First-principles data

Task: estimate the mBEEF result for In substituting for Sn (In$_{\mathrm{Sn}}$) in SnZrS$_{3}$Se in No. 31 (1 out of 4).
Answer: calculated energy gap between occupied and unoccupied states 0.000 eV

Q: What does HISS give for the (10-11) surface of Zr6Mn7 in R-3m (4.2 Å film) (remark: doubtful: it includes the strain energy of another functional's geometry)?
A: The surface energy is 2.00 J/m².

Task: estimate the DFT (r2SCAN) result for a neutral Bi vacancy in Ba4BiTeO in P21/m (28-atom cell).
Answer: average outward breathing displacement of the defect's nearest neighbours -0.010 angstrom and largest host-atom relaxation distance 0.255 angstrom

Q: What does DFT (r2SCAN) give for a (001)-oriented In$_{2}$Sc$_{4}$O surface in No. 139 (d$_{slab}$ = 15.1 Å)?
A: The vacuum work function is 3.56 eV.